{"formula": "InGaAs2(100) [zincblende (110)]/CdSnP2(110) heterojunction", "xc": "r2SCAN+rVV10 with HSE06 band edges", "remark": "not checked against measurements", "valence band offset (InGaAs2 relative to CdSnP2) [eV]": 0.46, "conduction band offset (InGaAs2 relative to CdSnP2) [eV]": -0.18}
{"formula": "amorphous Si1O0.44N1.04 on GaN", "xc": "dielectric-dependent PBE0", "remark": "a learned potential made the glass", "calculated dielectric film band gap (Eg) [eV]": 5.788}